First-principles data

According to ωB97M-V//ωB97X-D3(BJ), dissociative electron attachment to gas-phase CrO$_2$Br$_2$ yielding CrOBr$_2$⁻ + O (remark: not checked against measurements; unsure, as CCSD(T) disagrees; the double hybrid and the other functionals disagree) has a thermochemical threshold energy at 0 K of 0.23 eV. At the r2SCAN-D4/SMD//B3LYP-D4 level, the aqueous cleavage of the Si-H bond of SiF3-H by water (3 further explicit waters, in pure water, associative path) (remark: this method missed its lab check; the change with temperature is unreliable) shows a log10 of the Eyring rate per bond in s⁻¹ (80 °C, in pure water) of 5.6 and a log10 of the Eyring rate per bond in s⁻¹ (160 °C, in pure water) of 5.5. According to transition-state theory on rev-vdW-DF2//r2SCAN+rVV10, the reaction OH* + imidazole → N2C3H3* + H2O on amorphous HfO$_2$ with 6.7 OH/nm² (surface cell area 1.19 nm², p = 10 Pa) (remark: this method missed its lab check on sticking probabilities; an upper limit; one patch of a glass that a learned potential made; other bonds change too; the product can fall back, so it assumes a further step that takes 1 s; with estimated vibrations) has a log10 of the net rate per site in s⁻¹, ignoring competing reactions (150 °C) of -5.8, a log10 of the net rate per site in s⁻¹, ignoring competing reactions (250 °C) of -2.9, a log10 of the net rate per site in s⁻¹, ignoring competing reactions (350 °C) of -1.8 and a log10 of the net rate per site in s⁻¹, ignoring competing reactions (450 °C) of -1.0. According to LAK with a full core hole on r2SCAN geometries, an O atom (neighbours In at 2.09 Å (which has 6 O), In at 2.11 Å (6 O), In at 2.24 Å (5 O), In at 2.26 Å (6 O); 3.19 Å from the defect) at an O vacancy (charge +2; the missing O was bonded to 1 In and 2 Ga; nearest metals Ga at 1.9 Å, In at 2.5 Å, Ga at 2.7 Å, In at 3.4 Å and Ga at 3.5 Å) in a-In-Ga-O (cation ratio In:Ga = 1:1) (remark: such values missed their lab check; a learned potential made the glass; includes a lasting rearrangement of the glass) has a shift of the onset of the O K-edge absorption (relative to the same atom without the defect) of 0.12 eV and a shift of the centroid of the O K-edge absorption (relative to the same atom without the defect) of 0.31 eV. According to DFT-r2SCAN, the flat-layered hexagonal phase of ZnO, with out-of-plane buckling not allowed (wz (0001) in-plane lattice, ε$_∥$ = -1%) (remark: not checked against measurements) has a lattice constant a of 3.203 Å and a lattice constant c of 4.968 Å. According to ωB97M-V//ωB97X-D3(BJ), the gas-phase dissociation SiH3(StBu)⁻ → SiH3⁻ + StBu (remark: not checked against measurements; the ion is at best metastable) has a dissociation energy at 0 K of 1.59 eV. At the optB88-vdW//rev-vdW-DF2 level, MoOBr$_2$* → MoBr$_2$* + O* on the Mo/N-terminated β-Mo$_2$N(001) surface (remark: this method puts whole depositions too far uphill) shows a reaction energy (each species adsorbed separately) of 0.15 eV. At the LAK level, A15 V3Sb (space group Pm-3n) (r2SCAN structure) shows a mean Fermi velocity of 2.28 ×10⁵ m/s. At the DFT (LDA) level, polar orthorhombic (Pca21) ZrO$_2$ with La on 3.12% of the cation sites and Ta on 3.12% of the cation sites (fully relaxed, single Zr$_{30}$LaTaO$_{64}$ SQS) (remark: not checked against measurements) shows a mean optical permittivity of 5.51. At the DFT-r2SCAN level, an O atom (bonded to 1 In and 2 Zn; 3.60 Å from the defect) at interstitial H (charge -1; as a hydroxyl; nearest metals In at 2.7 Å, In at 2.8 Å, In at 2.9 Å, Ga at 2.9 Å and Zn at 3.1 Å) in amorphous 3:1:1 indium-gallium-zinc oxide (remark: not checked against measurements; a learned potential made the glass; it may ionize in a larger cell; metals trap two of the electrons, and in HSE06 such forms are almost never as stable as charge +1; includes a lasting rearrangement of the glass; without the cell's charged background, about 0.2 eV higher per unit of positive charge; with the core hole its sign may differ) shows an initial-state O 1s binding-energy shift (relative to its element's mean in the defect-free film) of -0.77 eV and an initial-state O 1s binding-energy shift (relative to the same atom without the defect) of -0.73 eV. At the rev-vdW-DF2 level, the reaction SiHI2* → SiHI* + I* on Ru/Si-terminated CsCl-type RuSi(110) (remark: not checked against measurements) shows a reaction energy (each species adsorbed separately) of 0.07 eV. According to PBE0-D3(BJ) on r2SCAN+rVV10 geometries, the reaction Si-O + HF → Si-F + H-O of one molecule with one Si-O bond in low-density amorphous SiO$_2$ (for one representative 1.62 Å Si–O bond, attacked Si coordinated by 4 O, leaving O by 2 Si, Si–O–Si angle 129°) (remark: the same calculation in r2SCAN+rVV10 missed its lab check on reaction energies; the glass is a bond-switching model) has a reaction energy (from the free gas and the empty glass, negative if favourable) of 0.36 eV. At the rev-vdW-DF2 level, C$_2$H$_2$* dissociation to 2 CH* on Co(0001) (remark: this method missed its lab check) shows an activation barrier from the adsorbed reactant of 1.21 eV and an energy of the transition state relative to the gas-phase reactant of -1.73 eV. According to rev-vdW-DF2, Cu(111) with one top-layer Cu atom replaced by O (O shifts off the site during geometry optimization) (remark: this method missed its lab check on pure metals) has a substitution energy (O taken from gaseous H2O minus H2, Cu returned to solid Cu) of 1.62 eV and a segregation energy (from the like site 4.1 Å deep, negative if this site is favored) of -0.92 eV. At the B2GP-PLYP-D3(BJ)//ωB97X-D3(BJ) level, gaseous IrI(CO)3 (name: tricarbonyliodoiridium) (remark: not checked against measurements; probably a little low, as the bonds to iodine come out too short) shows a vertical electron affinity of 1.35 eV and an anion vertical detachment energy of 2.28 eV. According to r2SCAN ΔSCF, an In atom (neighbours O at 2.07, 2.07, 2.12, 2.18 and 2.34 Å; nearest metal In at 3.08 Å; 3.35 Å from the defect) at interstitial H (charge +1; as a hydroxyl; nearest metals Ga at 2.3 Å, In at 2.6 Å, In at 2.8 Å, In at 3.0 Å and In at 3.0 Å) in a-In-Ga-O (cation ratio In:Ga = 3:1) (remark: not checked against measurements; a learned potential made the glass; without the cell's charged background, about 0.2 eV higher per unit of positive charge) has a core-level In 3d binding-energy shift (relative to its element's mean in the defect-free film) of 0.15 eV. At the CCSD(T)//ωB97X-D3(BJ) level, the gas-phase ion-pair formation e⁻ + GaCpMe → GaCp⁺ + CH3⁻ + e⁻ (remark: not checked against measurements) shows a thermochemical threshold energy at 0 K of 8.45 eV. At the DD-PBE0 on HSE06 geometries level, interstitial W in wurtzite GaN (space group P63mc) (charge +3, spin 1/2, about Cs symmetry, nucleus: N with 3 Ga at 1.96 to 1.98 Å and 1 W at 1.98 Å, 1.98 Å from the atom with the most spin, mean of 2 alike) shows an isotropic ¹⁴N hyperfine coupling a of -2.61 MHz, an axial ¹⁴N hyperfine coupling b (A∥ = a + 2b) of 3.13 MHz, a quadrupole coupling eQVzz/h of ¹⁴N of 0.97 MHz and a net spin on the atom (in its Voronoi cell) of 0.054 electrons. According to r2SCAN+rVV10, a free-standing (110) film of 8 cation layers cut from polar orthorhombic (Pca21) Hf0.5Zr0.5O2 (polar axis c, Hf and Zr in alternate planes, with 3 H2O taken up on each face per 37 Å² cell) (remark: not checked against measurements) has a mean cation Bader charge in cation layer 1 (counted from the surface, mean of both faces) of 2.69 e, a mean cation Bader charge in cation layer 2 (counted from the surface, mean of both faces) of 2.67 e, a mean cation Bader charge in cation layer 3 (counted from the surface, mean of both faces) of 2.68 e and a mean cation Bader charge in cation layer 4 (counted from the surface, mean of both faces) of 2.67 e. At the LAK on r2SCAN geometries level, an O atom (bonded to 2 In and 1 Ga; 3.18 Å from the defect) at an O vacancy (charge +2; the missing O was bonded to 1 In, 1 Ga and 1 Zn; nearest metals Ga at 2.1 Å, Zn at 2.1 Å, In at 2.3 Å, In at 3.7 Å and In at 3.8 Å) in amorphous 2:1:1 indium-gallium-zinc oxide (remark: such values missed their lab check; a learned potential made the glass) shows a quadrupole coupling C_Q of ¹⁷O of 5.28 MHz. At the a mean-field microkinetic model on r2SCAN+rVV10//rev-vdW-DF2 (worse than guessing on published processes) level, thermal ALD of RuAl on Al-terminated RuAl(100) from Ru(chd)(CO)3, then Al(CH3CH(CH2)CH3)3 (doses: 10 Pa for 2 s then 100 Pa for 10 s, with 5 s purges, chd: 1,3-cyclohexadiene) (remark: this model missed its lab check; growth from the precursor alone may be false; the model has no sink for the precursor's carbon, so any that stays limits growth; the cycles deposit an excess of the co-reactant's metal, with solid Al2O3 favoured; the co-reactant alone keeps depositing its own metal) shows a net Al growth per cycle (300 °C) of 1600 atoms/nm², a net Ru growth per cycle (300 °C) of 0.00 atoms/nm², a net Al growth per cycle (400 °C) of 24000 atoms/nm² and a net Ru growth per cycle (400 °C) of 0.00 atoms/nm². At the r2SCAN molecular dynamics level, the recoil ejection of NH2 from the surface of β-Si3N4(10-10) with 4.5 NH2 and 4.5 NH per nm² (kick along the outward normal to the group NH2 as a whole, which has 1 N-Si bond to the surface and whose N lies 0.52 Å below the highest atom, 1.32 nm² cell at 0 K) (remark: not checked against measurements) shows an outward kinetic energy left to the NH2 once it has escaped (estimated after a recoil of 5.418 eV) of 0.23 eV and an outward kinetic energy left to the NH2 once it has escaped (estimated after a recoil of 6.849 eV) of 1.78 eV. According to HSE06 on r2SCAN geometries, an O atom (bonded to 2 In and 1 Ga; 3.15 Å from the defect) at an O vacancy holding two H (charge +2; as one H on metal and a hydroxyl; the missing O was bonded to 2 In and 2 Ga; nearest metals Ga at 1.8 Å, Ga at 2.2 Å, In at 2.4 Å, In at 2.5 Å and Zn at 3.5 Å) in amorphous 4:2:3 indium-gallium-zinc oxide (remark: such values missed their lab check; a learned potential made the glass) has a quadrupole coupling C_Q of ¹⁷O of 5.61 MHz. According to ωB97X-D3(BJ), the gas-phase reaction Al(CH3CH(CH3)O)(CH3)2 + Si(CH3)(OSiH3)3 → Al(CH3)3 + Si(OSiH3)3(OCH(CH3)2) (second reactant: a molecular model of a methyl; surface modeled: a low-k organosilicate) has a Al-C distance (new bond in the first product) of 1.96 Å, a Al-C Mayer bond order (new bond in the first product) of 1.06, a Hirshfeld charge on the Al in the first product of 0.59 e, a Si-O distance (new bond in the second product) of 1.62 Å, a Si-O Mayer bond order (new bond in the second product) of 1.22 and a Hirshfeld charge on the Si at the reaction site in the second product of 0.60 e. At the scalar-relativistic r2SCAN level, an isolated B⁰–Ga⁰ atom pair (lowest electronic state found, unrestricted calculation) shows a net number of unpaired spins (0.1 Å apart) of 0.00, a net number of unpaired spins (0.125 Å apart) of 0.00, a net number of unpaired spins (0.15 Å apart) of 0.00, a net number of unpaired spins (0.2 Å apart) of 0.00, a net number of unpaired spins (0.25 Å apart) of 0.00 and a net number of unpaired spins (0.3 Å apart) of 0.00. According to DFT-HSE06, the P-vacancy pair (PSi–VSi) in 4H-carborundum (lowest-energy state along the hop path) (remark: a rival form or path lies close; not checked against measurements) has a relaxation volume (charge +1, Fermi level at the valence band top) of -9.8 Å³ and a relaxation volume (charge +1, Fermi level at the conduction band bottom) of -9.5 Å³. At the a mean-field microkinetic model on rev-vdW-DF2 (worse than guessing on published processes) level, thermal ALD of CoSi$_2$ on Si-terminated CoSi$_2$(111) using Co$_2$(CO)$_8$, Si$_2$Cl$_6$ and H$_2$ in sequence (doses: 10 Pa for 2 s then 100 Pa for 10 s then 100 Pa for 10 s, with 5 s purges) (remark: this model missed its lab check; growth from the precursor alone may be false; the model has no sink for the precursor's carbon, so any that stays limits growth; no growth of CoSi2, with solid SiO2 favoured; that may be false, as this functional puts deposition too far uphill) shows a net Co growth per cycle (200 °C) of 0.00 atoms/nm² and a net Si growth per cycle (200 °C) of 0.00 atoms/nm². At the scalar-relativistic r2SCAN level, an isolated pair of neutral Ar and Mo atoms (lowest electronic state found, relative to the separate atoms) (remark: not checked against measurements) shows an interaction energy (0.6 Å apart) of 799.8 eV, an interaction energy (0.7 Å apart) of 492.3 eV, an interaction energy (0.8 Å apart) of 309.7 eV, an interaction energy (0.9 Å apart) of 193.5 eV, an interaction energy (1 Å apart) of 124.0 eV and an interaction energy (1.1 Å apart) of 82.48 eV. At the rev-vdW-DF2 level, a single silicon atom substituted into the palladium lattice 2.3 Å beneath the (111) face shows a height of Si above the clean surface's top atoms of -2.14 Å, a displacement of Si from the lattice site of 0.12 Å, a distance from Si to the nearest Pd of 2.59 Å, a Bader charge of Si of 0.76 e and a largest displacement of a host atom of 0.09 Å. According to scalar-relativistic r2SCAN, an isolated pair of neutral Mo and Ag atoms (lowest electronic state found, spin-unrestricted) has an expectation value of S² (1.3 Å apart) of 3.79, an expectation value of S² (1.4 Å apart) of 3.78, an expectation value of S² (1.5 Å apart) of 8.76, an expectation value of S² (1.6 Å apart) of 8.76, an expectation value of S² (1.8 Å apart) of 8.77 and an expectation value of S² (2 Å apart) of 8.81. At the ωB97M(2)//PBE0-D3(BJ) level, the gas-phase reaction V(CF3)4 → V(CF3)3 + CF3 (remark: the functionals disagree widely; a species has a lower, rearranged form) shows a bond dissociation enthalpy at 298 K of 254.9 kJ/mol. At the a mean-field microkinetic model on optB88-vdW//rev-vdW-DF2 (worse than guessing on published processes) level, thermal ALD of NbSi$_2$ on Si-terminated NbSi$_2$(10-12) using NbF$_5$, SiH$_4$ and H$_2$ in sequence (doses: 10 Pa for 2 s then 100 Pa for 10 s then 100 Pa for 10 s, with 5 s purges) (remark: this model missed its lab check; saturation is unsure, as dense layers rebuild the surface; self-limited growth; the amount may depend on the film's assumed reach) shows a net Nb growth per cycle (100 °C) of 6.4 atoms/nm², a net Si growth per cycle (100 °C) of 12 atoms/nm², a net Nb growth per cycle (200 °C) of 13 atoms/nm², a net Si growth per cycle (200 °C) of 26 atoms/nm², a net Nb growth per cycle (300 °C) of 14 atoms/nm² and a net Si growth per cycle (300 °C) of 28 atoms/nm².